DFT results

clean wz-ZnO(10-10) surface, surface Zn atom (bonded to 3 O, and to N of the adsorbate; level with the adsorbate-free surface's top heavy atom; one of 2 alike) beside the adsorbed product of the step Zr(NMe2)4 → Zr(NMe2)3* + NMe2*, at a coverage of 0.75/nm² by HSE06 ΔSCF on r2SCAN+rVV10 geometries (remark: its lab check passed, but had no case like this; the product may have lower forms) -> binding energy offset of the zinc 2p3/2 photoemission peak from the substrate's own peak 0.57 eV
zinc-blende ZnS(110), with one H2S for each top Zn, a third of them split into SH and H, surface Zn atom (bonded to 3 S, and to Cl of the adsorbate; 2.1 Å below the adsorbate-free surface's top heavy atom) beside reacted HfCl4 (turned into Cl4H2HfS (with H2S from the slab, on S and Zn)), coverage 0.82 per nm² by PBEsol ΔSCF on r2SCAN+rVV10 geometries (remark: its lab check passed, but had no case like this; the surface is metastable, as it has a lower form; other products may be lower) -> binding energy offset of the zinc 2p3/2 photoemission peak from the substrate's own peak 0.04 eV